formula; symmetry; case; theory; result
Ge5Si3; Pm; (001)-plane biaxial strain: +3.6%; MACE-MPA-0 (machine-learned potential); "energy relative to the unstrained structure 27.39 meV atom⁻¹; mean biaxial stress (tension positive) 5.141 GPa"
YPt2Cu3; Imm2; -; DFT (r2SCAN); "electron-phonon interaction constant lambda 0.183; mean free path of electrons at 300 K 14.37 nm"